First-principles data

Ca2HfPt4Si3 in P-4m2
functional: r²SCAN
first-neighbor distance r(Pt–Si): 2.38 Å
first-neighbor distance r(Hf–Pt): 2.63 Å
first-neighbor distance r(Ca–Si): 3.16 Å

RhSi2Ti2 in P4/mbm
functional: r²SCAN
first-neighbor distance r(Rh–Si): 2.37 Å
first-neighbor distance r(Ti–Si): 2.59 Å

SrTaON2 in C2/m
functional: r²SCAN
first-neighbor distance r(N–N): 1.36 Å
first-neighbor distance r(Ta–O): 1.87 Å
first-neighbor distance r(Ta–N): 1.96 Å
first-neighbor distance r(Sr–O): 2.45 Å

C13H10N2O4 in Pc
functional: r²SCAN+rVV10
first-neighbor distance r(H–N): 1.02 Å
first-neighbor distance r(H–O): 1.02 Å
first-neighbor distance r(C–H): 1.08 Å
first-neighbor distance r(O–N): 1.23 Å
first-neighbor distance r(C–O): 1.25 Å
first-neighbor distance r(C–C): 1.37 Å

Br6PbRbSm in P-31c
functional: r²SCAN+rVV10
first-neighbor distance r(Sm–Br): 2.86 Å
first-neighbor distance r(Pb–Br): 3.02 Å
first-neighbor distance r(Rb–Br): 3.38 Å

Br6Na2Tc in P2_1/c
functional: r²SCAN+rVV10
first-neighbor distance r(Tc–Br): 2.52 Å
first-neighbor distance r(Na–Br): 2.95 Å

Ca3CuRh2 in P4/mmm
functional: r²SCAN
first-neighbor distance r(Ca–Rh): 2.91 Å
first-neighbor distance r(Ca–Cu): 3.06 Å

Br4InRb3 in I4/mmm
functional: r²SCAN+rVV10
first-neighbor distance r(In–Br): 3.31 Å
first-neighbor distance r(Rb–Br): 3.38 Å

Np2O2Te in I4/mmm
functional: r²SCAN
first-neighbor distance r(Np–O): 2.35 Å
first-neighbor distance r(Np–Te): 3.48 Å

La9Sn2Y in P4/mmm
functional: r²SCAN
first-neighbor distance r(La–La): 3.56 Å
first-neighbor distance r(La–Sn): 3.57 Å
first-neighbor distance r(La–Y): 3.61 Å

Au5Cu6Mn in Immm
functional: r²SCAN
first-neighbor distance r(Cu–Au): 2.65 Å
first-neighbor distance r(Mn–Cu): 2.70 Å

Pt4Y in Imma
functional: r²SCAN
first-neighbor distance r(Pt–Pt): 2.64 Å
first-neighbor distance r(Y–Pt): 2.88 Å

CoNi2 in C2/m
functional: r²SCAN
first-neighbor distance r(Co–Co): 2.42 Å
first-neighbor distance r(Ni–Ni): 2.43 Å

CoPt2Rh6 in C2/m
functional: r²SCAN
first-neighbor distance r(Rh–Rh): 2.60 Å
first-neighbor distance r(Co–Rh): 2.62 Å
first-neighbor distance r(Pt–Pt): 2.69 Å

Ni9ScZr2 in P4/mmm
functional: r²SCAN
first-neighbor distance r(Ni–Ni): 2.60 Å
first-neighbor distance r(Sc–Ni): 2.60 Å
first-neighbor distance r(Zr–Ni): 2.60 Å

Ba3OSSe in P2_1/m
functional: r²SCAN+rVV10
first-neighbor distance r(Ba–O): 2.38 Å
first-neighbor distance r(Ba–S): 3.04 Å
first-neighbor distance r(Ba–Se): 3.26 Å

BaCoRhAs2 in I-4m2
functional: r²SCAN
first-neighbor distance r(Co–As): 2.40 Å
first-neighbor distance r(Rh–As): 2.40 Å
first-neighbor distance r(Ba–As): 3.45 Å

Rb4Y3ScS8 in R-3m
functional: r²SCAN+rVV10
first-neighbor distance r(Sc–S): 2.66 Å
first-neighbor distance r(Y–S): 2.74 Å
first-neighbor distance r(Rb–S): 3.27 Å

MgPa4O10 in I4/m
functional: r²SCAN
first-neighbor distance r(Pa–O): 2.29 Å
first-neighbor distance r(Mg–O): 2.34 Å

Sr2CaPd4Sb3 in P-4m2
functional: r²SCAN
first-neighbor distance r(Pd–Sb): 2.61 Å
first-neighbor distance r(Ca–Pd): 2.81 Å
first-neighbor distance r(Sr–Pd): 3.43 Å

Ca3Ga3Ge2Pt in P-62m
functional: r²SCAN
first-neighbor distance r(Pt–Ga): 2.70 Å
first-neighbor distance r(Ga–Ge): 2.74 Å
first-neighbor distance r(Ca–Pt): 2.94 Å

yttrium titanium tantalate in P-31c
functional: r²SCAN
first-neighbor distance r(Ti–O): 1.96 Å
first-neighbor distance r(Ta–O): 1.98 Å
first-neighbor distance r(Y–O): 2.30 Å

LaO8P2V in C2/m
functional: r²SCAN+U
first-neighbor distance r(P–O): 1.53 Å
first-neighbor distance r(V–O): 1.97 Å
first-neighbor distance r(La–O): 2.56 Å

AgF8Hg2Pd in P2/m
functional: r²SCAN
first-neighbor distance r(Pd–F): 1.97 Å
first-neighbor distance r(Hg–F): 2.26 Å
first-neighbor distance r(Ag–F): 2.31 Å

Al3C3Hf4Ti2 in C2/c
functional: r²SCAN
first-neighbor distance r(Ti–C): 2.14 Å
first-neighbor distance r(Hf–C): 2.24 Å
first-neighbor distance r(Al–Al): 2.90 Å

Ni9ScSn2 in P4/mmm
functional: r²SCAN
first-neighbor distance r(Ni–Ni): 2.59 Å
first-neighbor distance r(Ni–Sn): 2.60 Å
first-neighbor distance r(Sc–Ni): 2.60 Å

C4H12Cl3N4O2Rh in P-1
functional: r²SCAN+rVV10
first-neighbor distance r(N–H): 1.03 Å
first-neighbor distance r(C–H): 1.09 Å
first-neighbor distance r(C–N): 1.28 Å
first-neighbor distance r(C–O): 1.34 Å
first-neighbor distance r(Rh–N): 2.01 Å
first-neighbor distance r(H–Cl): 2.13 Å

GaPt3Y4 in Pmm2
functional: r²SCAN
first-neighbor distance r(Pt–Ga): 2.77 Å
first-neighbor distance r(Y–Pt): 2.85 Å

Gd4Se4Te3 in C2/m
functional: r²SCAN+rVV10
first-neighbor distance r(Te–Te): 2.77 Å
first-neighbor distance r(Gd–Se): 2.83 Å
first-neighbor distance r(Gd–Te): 3.11 Å

CoF4Sn in C2
functional: r²SCAN+U
first-neighbor distance r(Co–F): 1.97 Å
first-neighbor distance r(Sn–F): 2.09 Å

B2Hf2Ru5Sb in P4/mbm
functional: r²SCAN
first-neighbor distance r(Ru–B): 2.21 Å
first-neighbor distance r(Ru–Sb): 2.67 Å
first-neighbor distance r(Hf–B): 2.72 Å

Na2Cu2ThS4 in C2/m
functional: r²SCAN
first-neighbor distance r(Cu–S): 2.34 Å
first-neighbor distance r(Th–S): 2.78 Å
first-neighbor distance r(Na–S): 2.87 Å